Calculated properties

crystal	space group	system	method	remark	result
ordinary Hf–O bond in the vicinity of the interface of amorphous HfO2 on amorphous SiO2	-	0.9 Å into the amorphous HfO2 from interface 2, total charge 0, reaction: Hf-O + H2 → Hf-H + H-O	HSE06 hybrid DFT	one path at one site in one model; the bonds that change differ from those named; not checked against measurements	activation barrier in the forward direction 1.30 eV; activation energy for the reverse reaction, Ea,r 0.58 eV; ΔE = E_final − E_initial 0.72 eV
wurtzite BeO	P63mc	Li on Be's site next to a vacancy of O, in its lowest form at each charge	HSE06 hybrid DFT	not checked against measurements	relaxation volume in charge state 0 4.3 Å³; slope of the defect formation energy versus biaxial strain in the (001) plane (tensile positive) for charge state 0 -104 meV/%; strain derivative of the defect formation energy for uniaxial stress along [100] (tensile strain positive), charge state 0, minimum over defect orientations -48 meV/%; rate of change of the formation energy with uniaxial-stress tensile strain along [100], q = 0, highest value over orientations -35 meV/%
ZnO	-	(H_i + N_O) complex, net spin moment: 1 μB for charge +1, 0 μB for charge 0, metastable defect configuration for charge +1	DD-r2SCAN	such values missed their lab check	Franck–Condon relaxation energy in charge state 0 after a vertical transition from charge state +1 1.37 eV
antipolar orthorhombic (Pbca) ZrO2 with Sc on 12.5% of the cation sites and compensating vacancies on 3.12% of the O sites	-	clamped to the polar phase's (111) plane at -2% biaxial strain, in its own lowest orientation, one quasi-random Zr28Sc4O62 cell	HSE06 on r2SCAN+rVV10 geometries	not checked against measurements	computed energy gap (counting any defect levels) 5.18 eV